{"formula": "amorphous InGaZnO4 with no adsorbates or capping groups", "case": "etch step *ZnF + HF(g) → *ZnF-F + H (on 1 O) (HF splitting its H-F bond; once the site has reacted with 1 HF), at a site with one Zn that starts bonded to F at 1.96, O at 1.96, O at 1.98 and O at 2.04 Å, 1.16 nm² cell", "xc": "r²SCAN+rVV10", "remark": "one patch of a glass that a learned potential made; the reference surface relaxed to a lower form", "highest occupied level of the slab relative to the vacuum level before reaction [eV]": -6.93, "lowest unoccupied level of the slab relative to the vacuum level before reaction [eV]": -5.23, "shift in the cell's outward dipole moment in the adsorbed-product state, referenced to the surface before the step [e Å]": -0.12}
{"formula": "OH-covered a-SiO2 with 4.1 OH sites per nm²", "case": "reaction O-H* + InMe3 → O-InMe2* + CH4 (first ligand exchange), 1.45 nm² cell", "xc": "r²SCAN+rVV10", "remark": "one patch of a glass that a learned potential made", "highest occupied level of the slab relative to the vacuum level before the reaction [eV]": -8.14, "slab LUMO energy relative to vacuum before the reaction step [eV]": -1.94, "change in outward electric dipole moment per cell on forming the activated complex from the unreacted surface [e Å]": 0.08}
{"formula": "hydroxylated monoclinic HfO2(-111), with 2.3 terminal OH and 2.3 bridging OH per nm², after adsorbing 6.1 HF per nm²", "case": "1.31 nm² cell", "xc": "HSE06//r²SCAN+rVV10", "remark": "a rebuilt layer, which a real surface needn't reach", "slab VBM vs. vacuum [eV]": -7.97, "LUMO level of the slab relative to vacuum [eV]": -1.97}
{"formula": "a-Si3N4 surface bearing 4.3 NH2 groups and 4.3 NH groups per nm²", "case": "full inhibitor layer of imidazole (bound by imidazole → C3H3N2* + H*, opening a bond of the surface), 1.16 nm² cell, 1.7 molecules per nm²", "xc": "r²SCAN+rVV10", "remark": "one more molecule would fit; one patch of a glass that a learned potential made; sensitive to the site; the slab has a lower form; this layer may not form", "HOMO level of the slab relative to vacuum [eV]": -5.72, "slab CBM vs. vacuum [eV]": -1.56}
{"formula": "Si(111), with one Br on each top Si atom", "case": "etch step (*Si)3SiBr + HF(g) → (*Si)3SiF + HBr(g) (HF replacing Br), 1.15 nm² cell", "xc": "r²SCAN+rVV10", "remark": "its k-points omit Γ, so the gap may be too wide", "highest occupied level of the slab relative to the vacuum level before reaction [eV]": -5.68, "lowest unoccupied level of the slab relative to the vacuum level before reaction [eV]": -4.40, "highest occupied energy level of the slab relative to vacuum after the reaction step and removal of any gaseous product [eV]": -5.78}
{"formula": "initially clean w-ZnO(10-10) after exchanging 0.7 O per nm² for 2 Br each", "case": "1.34 nm² cell", "xc": "r²SCAN+rVV10", "slab VBM vs. vacuum [eV]": -6.19, "LUMO level of the slab relative to vacuum [eV]": -4.89}
{"formula": "H-covered Ge(111) with one adatom bound to each topmost Ge", "case": "etch step (*Ge)GeF3 + HF(g) → *GeH + GeF4(g) (HF breaking the last Ge-Ge back bond; once the site has reacted with 2 HF), 1.25 nm² cell", "xc": "r²SCAN+rVV10", "remark": "its k-points omit Γ, so the gap may be too wide; may include the relief of strain in an etched pit; other bonds change too; the product probably lies well above its usual form", "highest occupied energy level of the slab relative to vacuum after the reaction step and removal of any gaseous product [eV]": -4.65, "vacuum-aligned lowest unoccupied level of the product slab, free of gaseous products [eV]": -3.21}
{"formula": "monolayer MoS2 with 0.7 × 10¹⁴ cm⁻² of adsorbed oxygen", "case": "1.40 nm² cell", "xc": "r²SCAN+rVV10", "slab VBM vs. vacuum [eV]": -6.45, "LUMO level of the slab relative to vacuum [eV]": -4.68}
{"formula": "fluorinated α-Al2O3(0001), with 15.3 bridging F per nm²", "case": "etch step *AlF3 + HF(g) → *AlF3-F + H (on 1 O) (HF splitting its H-F bond), 1.37 nm² cell", "xc": "r²SCAN+rVV10", "highest occupied level of the slab relative to the vacuum level before reaction [eV]": -9.32, "lowest unoccupied level of the slab relative to the vacuum level before reaction [eV]": -1.61, "change Δp in the outward component of the cell's electric dipole moment from the starting surface to the activated complex [e Å]": -0.11}
{"formula": "pristine MgO(100)", "case": "etch step *MgF + HF(g) → *MgF-F + H (on 1 O) (HF splitting its H-F bond; once the site has reacted with 1 HF), 1.41 nm² cell", "xc": "r²SCAN+rVV10", "highest occupied level of the slab relative to the vacuum level before reaction [eV]": -5.99, "lowest unoccupied level of the slab relative to the vacuum level before reaction [eV]": -1.85}
{"formula": "H/Si0.5Ge0.5(100)-(2×1) at a coverage of one H on each dimer atom", "case": "etch step (*Ge)Si(OH)3 + H2O(g) → *GeH + Si(OH)4(g) (H2O breaking the last Si-Ge back bond; once the site has reacted with 2 H2O), at the Si that starts bonded to O at 1.63, O at 1.64, O at 1.64 and Ge at 2.39 Å, whose 2.39 Å bond breaks, 1.22 nm² cell", "xc": "r²SCAN+rVV10", "remark": "its k-points omit Γ, so the gap may be too wide; may include the relief of strain in an etched pit; one random arrangement of the alloy", "highest occupied energy level of the slab relative to vacuum after the reaction step and removal of any gaseous product [eV]": -5.09, "vacuum-aligned lowest unoccupied level of the product slab, free of gaseous products [eV]": -3.29}
{"formula": "NiCl2(10-14) facet", "case": "1.44 nm² cell", "xc": "HSE06-D3(BJ)//r²SCAN+rVV10", "slab VBM vs. vacuum [eV]": -7.54, "LUMO level of the slab relative to vacuum [eV]": -3.88}
{"formula": "bare AlN(11-20)", "case": "reaction GaCl(g) → GaCl* (adsorption of a growth species), 1.07 nm² cell", "xc": "r²SCAN+rVV10", "remark": "its k-points omit Γ, so the gap may be too wide", "highest occupied level of the slab (before adsorption, relative to vacuum) [eV]": -6.07, "lowest unoccupied level of the slab (before adsorption, relative to vacuum) [eV]": -2.03, "highest occupied level of the slab (with the molecule adsorbed, relative to vacuum) [eV]": -5.80, "lowest unoccupied level of the slab (with the molecule adsorbed, relative to vacuum) [eV]": -2.89}
{"formula": "(001)-oriented silicon strained −1.5% in plane, with its 2×1 surface capped by hydrogen", "case": "neutral Sn atom on Si's site, 2.29 nm² cell", "xc": "r²SCAN+rVV10", "remark": "its k-points omit Γ, so the gap may be too wide", "highest occupied level of the slab (with Sn in the top atomic layer, relative to vacuum) [eV]": -4.99, "lowest unoccupied level of the slab (with Sn in the top atomic layer, relative to vacuum) [eV]": -3.70, "highest occupied level of the slab (with Sn in the second atomic layer, relative to vacuum) [eV]": -4.98, "lowest unoccupied level of the slab (with Sn in the second atomic layer, relative to vacuum) [eV]": -3.69}
{"formula": "4H-SiC(0001) with a monolayer of OH (one on each top-layer Si)", "case": "etch step (*C)3Si(OH) + HBr(g) → (*C)2SiBr(OH) + *CH (HBr breaking the Si-C back bond), 0.98 nm² cell", "xc": "r²SCAN+rVV10", "remark": "on the hexagonally stacked one of this polytype's two terraces", "highest occupied level of the slab relative to the vacuum level before reaction [eV]": -5.79, "lowest unoccupied level of the slab relative to the vacuum level before reaction [eV]": -3.01, "shift in the cell's outward dipole moment in the adsorbed-product state, referenced to the surface before the step [e Å]": -0.07}
{"formula": "amorphous Si2N2O surface bearing 1.7 NH2 groups, 3.4 OH groups and 3.4 NH groups per square nanometer", "case": "etch step (*NH)2(*O)SiF + HCl(g) → (*NH)(*O)SiClF + *NH2 (HCl breaking the Si-N back bond), at the Si that starts bonded to F at 1.59, O at 1.64, N at 1.69 and N at 1.71 Å, whose 1.71 Å bond breaks, 1.18 nm² cell", "xc": "r²SCAN+rVV10", "remark": "one patch of a glass that a learned potential made; one site of one small amorphous model; the surface is metastable, as it has a lower form", "highest occupied level of the slab relative to the vacuum level before reaction [eV]": -5.53, "lowest unoccupied level of the slab relative to the vacuum level before reaction [eV]": -1.09}